Computed values

r2SCAN predicts that cleavage along the (011) plane of TiSi₂ (space group Cmcm) (C49 structure, axes a < c < b, a corrugated cut whose sides interlock by 0.40 Å, with Si outermost on both sides) (remark: this cut was chosen for its relaxed work, and a flat one may break fewer bonds) has an unrelaxed E_sep (opening δ = 1.4 Å) of 3.092 J/m², an unrelaxed E_sep (opening δ = 1.9 Å) of 3.370 J/m², an unrelaxed E_sep (opening δ = 2.6 Å) of 3.534 J/m², an unrelaxed E_sep (opening δ = 3.6 Å) of 3.638 J/m² and an unrelaxed cleavage energy at full separation of 3.699 J/m².

r2SCAN predicts that cleavage on the (111) plane of HfN (space group Fm-3m) (cut between atomic planes 1.31 Å apart, with N outermost on one side and Hf on the other) (remark: r2SCAN probably overstates the clean faces' magnetism) has an unrelaxed E_sep (opening δ = 1.05 Å) of 4.662 J/m², an unrelaxed E_sep (opening δ = 1.4 Å) of 6.224 J/m², an unrelaxed E_sep (opening δ = 1.9 Å) of 7.697 J/m², an unrelaxed E_sep (opening δ = 2.6 Å) of 8.579 J/m², an unrelaxed E_sep (opening δ = 3.6 Å) of 8.991 J/m² and an unrelaxed cleavage energy at full separation of 9.353 J/m².

r2SCAN gives decohesion at a (111) layer of aluminum atoms substituting for copper in Cu (space group Fm-3m) (2.01 Al per nm² or 1 per 9 primitive cells of the plane, neutral cell, cut between atomic planes 2.06 Å apart) an unrelaxed cleavage energy at full separation of 3.096 J/m².

r2SCAN gives cleavage on the (110) plane of Pt2Si (space group I4/mmm) (cut between atomic planes 1.39 Å apart, with Pt outermost on one side and Si on the other) an unrelaxed E_sep (opening δ = 1.05 Å) of 2.592 J/m², an unrelaxed E_sep (opening δ = 1.4 Å) of 3.184 J/m², an unrelaxed E_sep (opening δ = 1.9 Å) of 3.694 J/m², an unrelaxed E_sep (opening δ = 2.6 Å) of 4.069 J/m², an unrelaxed E_sep (opening δ = 3.6 Å) of 4.285 J/m² and an unrelaxed cleavage energy at full separation of 4.365 J/m².